Calculated properties

1. AlNbCN (P3m1), (11-20) surface plane, 9.7 Å film: TASK calculated band-gap energy 0.00 eV
2. Pd2AgZn6 (P-62m): HSE06 hybrid DFT calculated band-gap energy 0.00 eV
3. Y3Sb2S (P-3m1), (10-10) surface plane, 3.6 Å film: HSE03 calculated band-gap energy 0.00 eV
4. Nb5Cr (Cmmm): mBEEF calculated band-gap energy 0.00 eV
5. RhNi4 (I4/m), (110) surface, 4.0 Å film: r2SCAN meta-GGA calculated band-gap energy 0.00 eV
6. SnSiGe2C4 (I2_12_12_1): DFT (PBEsol) calculated band-gap energy 1.37 eV
7. PdCu5Zn6 (Cmmm), (010) surface plane, 11.4 Å film: HSE06 hybrid DFT calculated band-gap energy 0.00 eV
8. CuAlTe2 (Pm), 2D form, 2 layers: rVV10 calculated band-gap energy 0.92 eV [observed: bulk CuAlTe2 (chalcopyrite, I-42d): band gap = 2.06 eV (300 K)]
9. V8W (I4/mmm), (101) surface, 8.5 Å film: HSE06 hybrid DFT calculated band-gap energy 0.00 eV
10. Ni4Zn3Ge (I4/mmm), (100) surface plane, 9.6 Å film: HISS calculated band-gap energy 0.00 eV
11. Mg2CdHgSe4 (Cm), (010) surface plane, 4.3 Å film: r2SCAN meta-GGA calculated band-gap energy 2.57 eV
12. Cd2STe (Pmc21), (010) surface, 15.0 Å film: HISS+SOC calculated band-gap energy 1.76 eV